crystal & space group & case & functional & remark & result \\
\hline
Ta5Pt & C2/m & - & SG4 & - & D(E) averaged from about 0.2 eV below to about 0.2 eV above EF 0.664 states/eV per atom \\
indium bismuthide & P4/nmm & (101) slab, 13.8 Å film & HSE06 & - & work function 4.01 eV \\
CaPt4Ga6 & P-6m2 & Al substituting for Ga (5-fold site), 1 in 18 & PBEsol & - & substitutional energy -0.56 eV \\
In3SbTe6 & P21/m & Se substituting for Te (site 1 of 6), 1 in 24 & HSE06+D3(BJ) & - & computed max. energy gap near EF 0.395 eV; computed energy gap between occupied and unoccupied states 0.395 eV \\
disodium cyanamide & C2/m & (010) slab, 9.9 Å film & N12 & - & conduction band minimum below the vacuum level 1.46 eV \\
Zr2IrPtSi2 & Pmn21 & - & r²SCAN+SOC & doubtful: it includes the strain energy of another functional's geometry & E_f -1.21 eV per atom \\
Co3NiCu4 & P3m1 & - & PET-OMat-S (machine-learned potential) & - & elastic tensor component C44 52.59 GPa; Hill-averaged Poisson ratio 0.324 \\
Ba2SrSb2 & P-3m1 & - & HSE06 & - & computed band gap 0.79 eV \\